Relaxed structures from a DFT study of cleavage through a sheet of S on Cu sites in the (100) plane of Cu (Fm-3m); 3.92 S per nm² or 1 per 4 primitive cells of the plane, neutral cell, cut between atomic planes 1.79 Å apart

They can include metastable forms, forms that only their symmetry keeps from distorting, and reference structures, such as a clean host or a free molecule. Many lattices were held, and may come from another functional. Learned potentials proposed many of the starting structures, and made any amorphous part.

A slab (31 Cu and 1 S atoms), relaxed in r2SCAN with the first 8 atoms held:
32
Lattice="5.0534 0 0 0 5.0534 0 0 0 25" pbc="T T F"
Cu 0 0 11.61
Cu 2.526 0 11.61
Cu 0 2.527 11.61
Cu 2.526 2.527 11.61
Cu 1.263 1.263 13.397
Cu 3.79 1.263 13.397
Cu 1.263 3.79 13.397
Cu 3.79 3.79 13.397
Cu 1.264 1.265 6.298
Cu 3.788 1.265 6.298
Cu 1.264 3.789 6.298
Cu 3.788 3.789 6.298
Cu 0 0 8.032
Cu 2.526 0 8.028
Cu 0 2.527 8.028
Cu 2.526 2.527 8.028
Cu 1.265 1.265 9.822
Cu 3.788 1.265 9.822
Cu 1.265 3.788 9.822
Cu 3.788 3.788 9.822
Cu 0 0 15.168
Cu 2.526 0 15.191
Cu 0 2.527 15.191
Cu 2.526 2.527 15.206
Cu 1.256 1.257 16.984
Cu 3.796 1.257 16.984
Cu 1.256 3.797 16.984
Cu 3.796 3.797 16.984
Cu 2.526 2.527 18.674
Cu 2.526 0 18.761
Cu 0 2.527 18.761
S 0 0 18.955

A periodic cell of the crystal with a sheet of the guest (Cu31S), relaxed in r2SCAN with its height free:
{"group": "P4/mmm", "cell": {"a": 5.053, "c": 14.456}, "sites": [["Cu", "1a", 0, 0, 0], ["Cu", "1c", 0.5, 0.5, 0], ["Cu", "1d", 0.5, 0.5, 0.5], ["Cu", "2e", 0, 0.5, 0.5], ["Cu", "2f", 0, 0.5, 0], ["Cu", "2g", 0, 0, 0.2465], ["Cu", "2h", 0.5, 0.5, 0.2478], ["Cu", "4i", 0, 0.5, 0.248], ["Cu", "8r", 0.2504, 0.2504, 0.1236], ["Cu", "8r", 0.2524, 0.2524, 0.3721], ["S", "1b", 0, 0, 0.5]]}
